Simulation summary

* the third transition state in the aqueous cleavage of the Si-Ge bond of Si(GeH3)F2-GeH3 (a cluster model of SiGe) by water, 3 further explicit waters, in pure water, associative path; at this point: 2 H transfers: ωB97M-V/SMD//B3LYP-D4 intrinsic atomic orbital charge on the central Si 1.64 e, intrinsic atomic orbital charge on the leaving Ge -0.18 e
* Ti substituting for Si at the coincidence interface of C54 TiSi2(001) with Si-terminated 3C-SiC(111), antisite coverage of one per 0.59 nm², surface unit cells matched 3:7, relative rotation 10.7°, 1.6% and 1% strain on SiC, a < b < c setting: RPBE (remark: the same calculation in r2SCAN missed its lab check; an idealized interface, with no sites tried inside the SiC; includes a transfer of charge that parted faces wouldn't have) Rice-Wang change in the work of separation per antisite atom (negative if embrittling) (antisite atom on the SiC fracture surface) 1.36 eV
* Mg + Cd system (two neutral atoms in free space), best candidate found for the electronic ground state: scalar-relativistic r²SCAN highest occupied orbital energy (3 Å apart) -4.34 eV
* Rh(acac)(cod) adsorbed on Rh(111) precovered with 5.7 NH per nm², 1.57 nm² cell, acac: acetylacetonate, cod: 1,5-cyclooctadiene: rev-vdW-DF2 (remark: this method missed its lab check on clean surfaces) adsorption energy (negative if bound) -1.29 eV
* electron-induced dipolar dissociation of gaseous Al(NH2)2 into Al(NH2)⁺ and NH2⁻: CCSD(T)//ωB97X-D3(BJ) (remark: not checked against measurements) thermochemical threshold energy at 0 K 10.38 eV
* gas-phase dissociation Si(CH2SiMe3)F3⁻ → SiF3 + CH2SiMe3⁻: ωB97M-V//ωB97X-D3(BJ) (remark: not checked against measurements; the ion is at best metastable; a dipole-bound anion wouldn't show in this basis) dissociation energy at 0 K 2.77 eV
* gas-phase protolysis TiCpCl3 + HCOOH → Ti(HCOO)CpCl2 + HCl: r²SCAN-D4//ωB97X-D3(BJ) (remark: the same calculation in ωB97M-V missed its lab check on activation energies; the saddle lies below the separated products) activation enthalpy at 298 K (from separated reactants, singlet path) 15.1 kJ/mol
* Ti-doped polar orthorhombic ZrO2 (Pca2₁) with Ti on 6.25% of cation sites, on a (001) polar-phase template at -1% epitaxial strain, in its own energetically favored orientation, one Zr30Ti2O64 quasirandom configuration: GGA-PBEsol (remark: not checked against measurements) shortest edge of the pseudocubic cell 4.980 Å, middle edge of the pseudocubic cell 5.087 Å, longest edge of the pseudocubic cell 5.196 Å